First-principles data

amorphous InGaZnO4 (cooled at 270 K/ps), In atom (bonded to 5 O; 3.58 Å from the defect) at an O vacancy holding two H (charge 0; as two H on metals; the missing O was bonded to 2 Ga and 1 Zn; nearest metals Zn at 1.8 Å, Ga at 2.0 Å, Ga at 2.2 Å, In at 3.6 Å and Zn at 3.7 Å)
functional: LAK on r2SCAN geometries
remark: such values missed their lab check, which had only other elements; a learned potential made the glass; includes a lasting rearrangement of the glass
indium-115 quadrupolar coupling C_Q: 208 MHz

amorphous In-Ga-Zn oxide (In:Ga:Zn = 5:1:3), In atom (bonded to 6 O at 2.11 to 2.35 Å) (the highest in coupling of 3 such), defect-free, quenched sample 1
functional: r2SCAN
remark: such values missed their lab check, which had only other elements; a learned potential made the glass
indium-115 quadrupolar coupling C_Q: 220 MHz
ηQ: 0.71

amorphous indium zinc oxide with an atomic In:Zn ratio of 1:1, In atom (bonded to 6 O; 3.81 Å from the defect) at interstitial H (charge -1; as a hydroxyl; nearest metals In at 2.6 Å, In at 2.6 Å, Zn at 2.7 Å, In at 2.7 Å and In at 2.9 Å)
functional: r2SCAN
remark: such values missed their lab check, which had only other elements; a learned potential made the glass; it may ionize in a larger cell; metals trap two of the electrons, and in HSE06 such forms are almost never as stable as charge +1
indium-115 quadrupolar coupling C_Q: 130 MHz
ηQ: 0.37

amorphous 5:1:6 indium-gallium-zinc oxide, In atom (bonded to 4 O and 1 H; to 5 O without the defect; 1.89 Å from the defect) at an O vacancy holding one H (charge +1; as H on metal; the missing O was bonded to 1 In, 1 Ga and 1 Zn; nearest metals Ga at 1.8 Å, In at 2.0 Å, Zn at 2.8 Å, In at 3.4 Å and Zn at 3.7 Å)
functional: LAK on r2SCAN geometries
remark: such values missed their lab check, which had only other elements; a learned potential made the glass
indium-115 quadrupolar coupling C_Q: -245 MHz